First-principles data

Q: What does r2SCAN give for intermetallic Y4Ru3Pd (P4/mmm)?
A: The unscreened plasma energy of the conduction electrons is 5.16 eV, the minimum Drude plasma frequency over polarization directions is 4.91 eV, the lowest plasmon energy is 11.45 eV, the plasmonic quality factor −ε_1/ε_2 at 633 nm is 0.30, the solar absorptance of an opaque sample is 41 % and the light transmittance τ_v of a 10 nm layer is 37 %.

Task: estimate the r2SCAN result for intermetallic SrMgZn17 (R3m).
Answer: unscreened plasma energy of the conduction electrons 4.94 eV, minimum Drude plasma frequency over polarization directions 4.80 eV, lowest plasmon energy 11.87 eV, plasmonic quality factor −ε_1/ε_2 at 633 nm 0.63, solar absorptance of an opaque sample 23 % and light transmittance τ_v of a 10 nm layer 11 %

Task: estimate the r2SCAN result for LaAu2InGe (P4/nmm).
Answer: unscreened plasma energy of the conduction electrons 4.85 eV, minimum Drude plasma frequency over polarization directions 4.76 eV, lowest plasmon energy 12.29 eV, solar absorptance of an opaque sample 44 %, light transmittance τ_v of a 10 nm layer 25 % and spectral width of the hyperbolic regime 0.00 eV

Task: estimate the r2SCAN result for La3Ni7Ge4 (lanthanum nickel germanide) (C2/m).
Answer: unscreened plasma energy of the conduction electrons 2.77 eV, minimum Drude plasma frequency over polarization directions 2.14 eV, lowest plasmon energy 14.36 eV, plasmonic quality factor −ε_1/ε_2 at 633 nm 0.12, solar absorptance of an opaque sample 43 % and light transmittance τ_v of a 10 nm layer 26 %

Q: What does r2SCAN+rVV10 give for Ni2Te3 (nickel telluride) (R-3m)?
A: The unscreened plasma energy of the conduction electrons is 4.03 eV, the minimum Drude plasma frequency over polarization directions is 2.88 eV, the lowest plasmon energy is 18.19 eV, the plasmonic quality factor −ε_1/ε_2 at 633 nm is 0.62, the solar absorptance of an opaque sample is 34 % and the light transmittance τ_v of a 10 nm layer is 28 %.

Task: estimate the r2SCAN result for ScPd6Cu (Fm-3m).
Answer: unscreened plasma energy of the conduction electrons 5.12 eV, lowest plasmon energy 8.69 eV, plasmonic quality factor −ε_1/ε_2 at 633 nm 0.01, solar absorptance of an opaque sample 36 %, light transmittance τ_v of a 10 nm layer 20 % and interband ε_2 averaged over 800–2500 nm 32

Q: What does r2SCAN give for Zr2IrGe2 (zirconium iridium germanide) (C2/m)?
A: The unscreened plasma energy of the conduction electrons is 3.16 eV, the minimum Drude plasma frequency over polarization directions is 2.38 eV, the lowest plasmon energy is 18.49 eV, the solar absorptance of an opaque sample is 47 %, the light transmittance τ_v of a 10 nm layer is 21 % and the spectral width of the hyperbolic regime is 0.00 eV.

Task: estimate the r2SCAN result for intermetallic YZr5 (Amm2).
Answer: unscreened plasma energy of the conduction electrons 2.90 eV, minimum Drude plasma frequency over polarization directions 2.45 eV, lowest plasmon energy 9.33 eV, plasmonic quality factor −ε_1/ε_2 at 633 nm 0.08, solar absorptance of an opaque sample 38 % and light transmittance τ_v of a 10 nm layer 17 %

Q: What does r2SCAN give for intermetallic Ca3Ni3Ga8 (Immm)?
A: The unscreened plasma energy of the conduction electrons is 3.68 eV, the minimum Drude plasma frequency over polarization directions is 3.06 eV, the lowest plasmon energy is 14.00 eV, the plasmonic quality factor −ε_1/ε_2 at 633 nm is 0.14, the solar absorptance of an opaque sample is 41 % and the light transmittance τ_v of a 10 nm layer is 24 %.

Q: What does r2SCAN give for Sc2IrAu (P4/mmm)?
A: The unscreened plasma energy of the conduction electrons is 6.04 eV, the minimum Drude plasma frequency over polarization directions is 4.98 eV, the lowest plasmon energy is 12.35 eV, the plasmonic quality factor −ε_1/ε_2 at 633 nm is 0.41, the solar absorptance of an opaque sample is 40 % and the light transmittance τ_v of a 10 nm layer is 46 %.

Task: estimate the r2SCAN result for intermetallic BaMg8Zn4 (I4/mmm).
Answer: unscreened plasma energy of the conduction electrons 4.43 eV, minimum Drude plasma frequency over polarization directions 3.77 eV, lowest plasmon energy 10.73 eV, plasmonic quality factor −ε_1/ε_2 at 633 nm 1.2, solar absorptance of an opaque sample 22 % and light transmittance τ_v of a 10 nm layer 20 %

Q: What does r2SCAN+rVV10 give for Ca4YTe5 (calcium yttrium telluride) (I4/mmm)?
A: The unscreened plasma energy of the conduction electrons is 2.32 eV, the minimum Drude plasma frequency over polarization directions is 0.81 eV, the lowest plasmon energy is 1.05 eV, the interband absorption edge is 2.83 eV, the width of the transparent window on the high-energy side of the plasmon is 1.79 eV and the solar absorptance of an opaque sample is 75 %.